iridium diselenide in P-3m1
functional: MS2
density of states at the Fermi level: 0.597 states/eV per atom
mean Fermi velocity: 4.472 10⁵ m/s

Bi2AsS3 in P-3m1, P = 1 GPa
functional: DFT (LDA)
remark: doubtful
density of states at the Fermi level: 0.504 states/eV per atom